Calculations on a (110) slab of KVCl$_6$ [F-43m] (6.8 Å thick layer) with DFT-HSE06 yield a mean NN distance of 2.358 Å, a slab thickness between the outermost nuclei of 7.110 Å and a minimum interatomic distance of 2.184 Å.